Simulation summary

When SrMg2O3 [Immm, no. 71] is calculated with r²SCAN, the non-SOC r2SCAN band gap is 4.09 eV.